rMS-RPBEl gives a neutral P monovacancy (V_P) (site 5 of 6) in rhombohedral In3AlP3As (space group #160) (supercell size: 48 atoms) (remark: doubtful: the moment doesn't fit the electron count, so bands are partly filled on this k-mesh) a total spin moment per cell of 0.875 μB and a largest single-site spin moment (m_max) of 0.107 μB.
r2SCAN meta-GGA gives substitutional As on the Te site (As_Te) in rhombohedral Na3TeF (space group #166) (substituted fraction x = 1/7) a total spin moment per cell of 1 μB and a largest single-site spin moment (m_max) of 0.313 μB.
DFT (PBEsol) gives neutral antisite In on the Ni sublattice (In_Ni) (next to 4 In and 8 Ni) in tetragonal Ni6InGa (space group #123) (supercell size: 32 atoms) (remark: doubtful: a reported test of magnetic order or of stability may not show what is said of it) a total spin moment per cell of 3.31 μB.
DFT-LDA predicts that substitutional Se on the I site (Se_I) (site 2 of 4) in orthorhombic MoI3 (space group #59) (substituted fraction x = 1/24) has a total spin moment per cell of 1 μB.
r2SCAN meta-GGA gives substitutional Mg on the Al site (Mg_Al) in orthorhombic AgAlSSe (space group #24) (substituted fraction x = 1/8) (remark: doubtful: the moment doesn't fit the electron count, so bands are partly filled on this k-mesh) a total spin moment per cell of 0.678 μB and a largest single-site spin moment (m_max) of 0.071 μB.
optB86b-vdW predicts that a neutral P vacancy (site 2 of 4) in InAl3P4 (space group R3m) (32-atom cell) (remark: doubtful) has a total spin moment per cell of 0.305 μB and a largest single-site spin moment (m_max) of 0.016 μB.
DFT (PBEsol) gives substitutional Ca on the Na site (Ca_Na) (site 1 of 2) in tetragonal Na3TaS4 (space group #121) (substituted fraction x = 1/15) (remark: doubtful: the moment doesn't fit the electron count, so bands are partly filled on this k-mesh) a total spin moment per cell of 0.590 μB and a largest single-site spin moment (m_max) of 0.066 μB.
DFT (PBEsol) predicts that substitutional As on the Te site (As_Te) (next to 3 Ba, 2 Ca and 1 Sr) in monoclinic Ba2SrCaTe4 (space group #10) (As doping level: 4.17%) (remark: doubtful) has a total spin moment per cell of 0.496 μB and a largest single-site spin moment (m_max) of 0.235 μB.
rVV10 predicts that substitutional Sc on the Ni site (Sc_Ni) in O1-NiO2 (space group #164) (substituted fraction x = 1/9) (remark: doubtful) has a total spin moment per cell of 0.105 μB and a largest single-site spin moment (m_max) of 0.012 μB.
DFT-LDA gives substitutional Sb on the Se site (Sb_Se) (6-fold site) in triclinic Cs2Se2O5 (space group #1) (substituted fraction x = 1/6) a total spin moment per cell of 1 μB and a largest single-site spin moment (m_max) of 0.244 μB.
DD-PBE0 gives a neutral In monovacancy (V_In) (site 2 of 2) in monoclinic Sc2In3GaN6 (space group #12) (supercell size: 36 atoms) a total spin moment per cell of 3 μB and a largest single-site spin moment (m_max) of 0.328 μB.
DFT (PBEsol) predicts that substitutional Ge on the P site (Ge_P) (site 1 of 2) in α-P3N5 (space group #15) (substituted fraction x = 1/12) (remark: doubtful: the moment doesn't fit the electron count, so bands are partly filled on this k-mesh) has a total spin moment per cell of 0.871 μB and a largest single-site spin moment (m_max) of 0.124 μB.